r2SCAN+rVV10 gives chlorine incorporated on the bromine sublattice (next to 1 Ca and 2 Pb) in a sheet of Br6Ca2Pb (1 in 18) an IP of 7.42 eV.
PET-OMat-S (machine-learned potential) predicts that Lu2Ni2Sn (space group P4/mbm) has a bulk modulus B_0 of 94 GPa.